Simulation summary

Mo (#229), in tension along [110], other stresses relaxed by RPBE (remark: the same calculation in r2SCAN missed its lab check; in r2SCAN an instability sets in before the peak) → ideal tensile strength (first maximum of the true stress) 39.4 GPa
Ti(OMe)4 adsorbed on Ir(111), with a quarter layer of O in fcc hollows (2×2), coverage 0.98 per nm², intact by r²SCAN+rVV10 (remark: a bond of the surface opens) → shortest interfacial O-Ir bond, adsorbate O to substrate Ir 2.10 Å, shortest interfacial Ti-O bond, adsorbate Ti to substrate O 1.76 Å, largest change in Ti–O bond distance upon adsorption 0.275 Å, largest change in C–O bond distance upon adsorption 0.023 Å, largest change in C–H bond distance upon adsorption 0.010 Å
surface step Ru(CH3C(CH)C(CH2)CH3)(CO)3* → Ru(CO)3* + CH3C(CH)C(CH2)CH3* on the Ru(10-15) surface by rev-vdW-DF2 (remark: this method missed its lab check) → forward activation barrier from the adsorbed reactant 0.45 eV
HfO2(-111) (monoclinic, hydroxylated, 2.3 terminal OH nm⁻² + 2.3 bridging OH nm⁻²), F atom (bonded to Hf of the surface; accepting an H bond from O) of reacted XeF2 (split into Xe (on Hf) and 2 × F (on Hf)), coverage 0.76 per nm² by r²SCAN+rVV10 (remark: other products may be lower) → adsorbate–surface F–Hf bond length 2.04 Å, acceptor···H separation in the H bond accepted from O–H 1.41 Å, perpendicular height above the outermost heavy atom of the adsorbate-free substrate 0.3 Å
amorphous GaZnO_x (Ga/Zn = 1/5), Zn atom (bonded to 3 O; to 4 O without the defect; 2.53 Å from the defect) at an O vacancy (charge +2; the missing O was bonded to 1 Ga and 2 Zn; nearest metals Zn at 2.0 Å, Ga at 2.0 Å, Zn at 2.5 Å, Zn at 3.2 Å and Ga at 3.2 Å) by DFT (r2SCAN) (remark: not checked against measurements; a learned potential made the glass; without the cell's charged background, about 0.2 eV higher per unit of positive charge; with the core hole its sign may differ) → Zn 1s XPS binding energy shift (initial-state approximation) referenced to the mean of all Zn sites in the defect-free film 1.00 eV, change in the atom's initial-state Zn 1s binding energy on introducing the defect 1.08 eV
aqueous [Ce(SO4)2(H2O)6]⁻, tricapped trigonal prismatic, doublet, ligand bound by 3 sulfuryl O; ligand, in any protonation state: sulfate by ωB97M-V/SMD//B3LYP-D4 with no outer waters → intrinsic atomic orbital partial charge on cerium 1.35 e, average charge of one SO4 ligand from intrinsic atomic orbital analysis -1.53 e, mean q_IAO per H₂O ligand 0.12 e, IAO partial charge of the most positively charged hydrogen atom 0.426 e, net spin population (α − β) on Ce 1.01
the reaction MoO(OH)N* → MoO2N* + H* on Mo/N-terminated β-Mo2N(001) by rev-vdW-DF2 (remark: this method missed its lab check) → forward activation barrier from the adsorbed reactant 1.14 eV
Ga-doped Ge (Fd-3m, 3.12 at.% substitutional Ga, 1.4×10²¹ cm⁻³), periodic array of neutral dopants, at the undoped r2SCAN lattice, no spin-orbit coupling, conduction band edge taken at L by LAK on r²SCAN geometries (remark: not checked against measurements) → doping-induced shift of the lowest level of the split conduction band edge 0.069 eV, spectral weight of the lowest level formed by splitting of the conduction band edge Ec 74 %, shift of the second-lowest split CBM level upon doping 0.288 eV, spectral weight of the second-lowest level formed by splitting of the conduction band edge Ec 22 %
La-doped wurtzite AlN with La on 8.33% of cation sites, stress-free, one quasi-random Al44La4N48 cell, lowest unconstrained path found for polarization reversal in 48 formula units by r²SCAN+rVV10 → transition-state cell volume normalized per cation site 22.74 Å³, c/a ratio at the transition state 1.639, calculated Eg (at the transition state) 3.24 eV
gaseous bis(dimethylamino)silane (SiH2(NMe2)2), Si atom (bonded to 2 H and 2 N), isolated molecule by r²SCAN on r²SCAN+rVV10 geometries → Bader atomic charge q(Si) in the electronic ground state 2.86 e, Bader charge on Si in the core-hole state, including the charge of the hole 2.44 e
ZnGaInO4 (#10), In vacancy complexed with Hf incorporated on the In sublattice, with its cations ordered, in its lowest form at each charge by DD-r²SCAN (remark: not checked against measurements) → minimum principal component of the elastic dipole tensor, charge state -2, Fermi level at the valence band maximum (positive for expansion) -2.0 eV, P2 (principal elastic dipole components ordered P1 ≤ P2 ≤ P3, positive = expansive), q = -2, EF = E_VBM 0.3 eV, highest principal component of the elastic dipole tensor, P_max (charge state -2, Fermi level at the valence band maximum, positive for expansion of the host) 1.4 eV
substitutional Cl at the O site in a-InGaZnO with In:Ga:Zn = 1:2:1, at an O site originally bonded to Ga at 1.85 Å, Zn at 1.94 Å, In at 2.27 Å, Fermi level at the conduction band minimum, against ½Cl2 and ½O2 by DFT (r2SCAN) (remark: a learned potential made the glass; not checked against measurements; one site in one model; in a larger cell the conduction band may take its electrons) → energy of formation for charge state -1 2.67 eV
Si(100)-(2×1) with coadsorbed OH and H (one pair per dimer, all OH along one edge of the dimer row), band of the scissor of CH2 bonded to C and N (mixed with the antisymmetric deformation of CH3 bonded to C; antisymmetric deformation of CH3 bonded to N; 2 modes per cell) at the reacting site after the step O-H* + Hf(NEtMe)4 → O-Hf(NEtMe)3* + HNEtMe, 1.2 nm² cell by DFT (PBEsol) (remark: not checked against measurements; the product may have lower forms; rough, from few k-points) → IIR per cell (in-plane, x + y) 7.1 km/mol
AlMe3 adsorbed on β-Si3N4(0001) with 6.0 OH and 6.0 NH per nm², coverage 0.67 per nm², intact by RPBE-D3//r²SCAN+rVV10 (remark: not checked against measurements; the surface is metastable, as it has a lower form) → adsorption energy with respect to half a free trimethylaluminium dimer -0.53 eV
reaction star-C4* → CCC* + C* on Si-terminated IrSi(011) (axes b < a < c), star-C4: three bare carbon atoms around a fourth by harmonic transition-state theory on RPBE//rev-vdW-DF2 → log10(kf/s⁻¹) at 200 °C 0.5, log10(kf/s⁻¹) at 300 °C 2.8, log10(kf/s⁻¹) at 400 °C 4.5, lg(k_rev/s⁻¹) at 300 °C, site-normalised, unit coverages 4.7
an adlayer of CHC on Si/Ti-terminated C54-TiSi2(131) (axes a < b < c), 1.11 nm² cell by rev-vdW-DF2 → work function at an adsorbate density of 4.5 nm⁻² 4.33 eV, mean net charge per adsorbate from Bader analysis, coverage 4.5 per nm² -1.87 e, work function at an adsorbate density of 5.4 nm⁻² 4.32 eV, mean net charge per adsorbate from Bader analysis, coverage 5.4 per nm² -1.83 e
electron-impact fragmentation of GeHCl2 gas into the cation GeCl2⁺ and the atomic anion H⁻ by CCSD(T)//ωB97X-D3(BJ) (remark: not checked against measurements) → Eth (thermochemical, 0 K) 10.73 eV
HF adsorbed on Si-terminated tetragonal MoSi2(112) by rev-vdW-DF2 (remark: this method missed its lab check on binding energies) → ΔG_ads (harmonic approximation, 200 °C, 10 Pa) 0.67 eV, ΔG_ads (harmonic approximation, 300 °C, 10 Pa) 0.85 eV, ΔG_ads (harmonic approximation, 400 °C, 10 Pa) 1.04 eV
gas-phase dissociative electron attachment e⁻ + Ir(MeCp)(CO) → Ir(MeCp)⁻ + CO by B2GP-PLYP-D3(BJ)//ωB97X-D3(BJ) (remark: not checked against measurements; a ground state's spin is unsure) → Eth (thermochemical, 0 K) 2.04 eV
gaseous BCl2(OtBu), name: (tert-butoxy)dichloroborane by PBE0-D3(BJ)//ωB97X-D3(BJ) (remark: not checked against measurements) → vertical IE 10.44 eV, adiabatic ionisation energy 9.91 eV
a free-standing (010) film of 6 cation layers cut from polar orthorhombic (Pca21) ZrO2, polar axis c, with 2 H2O taken up on each face per 27 Å² cell by r²SCAN+rVV10 (remark: not checked against measurements; sensitive to the arrangement of H) → absolute vacuum-level difference between the two surfaces 0.00 eV, change in ionization potential relative to the bare film (from the bulk VBM, averaged over both surfaces) -0.45 eV
gaseous SnCl3(OMe)⁺, doublet, cation of: trichloro(methoxo)tin by ωB97X-D3(BJ) → maximum Hirshfeld Nα − Nβ on one Cl atom 0.01, Hirshfeld spin population on the methoxy ligand 0.98
amorphous InZnO_x (In/Zn = 2/1), O atom (neighbours Zn at 2.00 Å (which has 4 O), Zn at 2.02 Å (5 O), In at 2.11 Å (6 O), In at 2.19 Å (6 O)), defect-free, quenched sample 1 by r²SCAN ΔSCF (remark: not checked against measurements; a learned potential made the glass) → ΔEB(O 1s) with respect to the pristine-film O average -0.12 eV
gas-phase dissociation ZnH(NEt2)⁺ → ZnH⁺ + NEt2 by ωB97M-V//ωB97X-D3(BJ) (remark: not checked against measurements) → E_diss at 0 K 3.50 eV